{"formula": "Ni6Ge2Si(10-10) surface", "sg": "P-62m", "case": "5.6 Å thick", "xc": "HSE12s", "work function Φ [eV]": 4.8}
{"formula": "ordered GaTe0.5S0.5", "sg": "Cm", "case": "zinc substituting for gallium (Zn_Ga) (site 1 of 6), substituted fraction x = 1/18", "xc": "DFT (LDA)", "remark": "doubtful: it includes the strain energy of another functional's geometry", "substitutional energy [eV]": 0.6}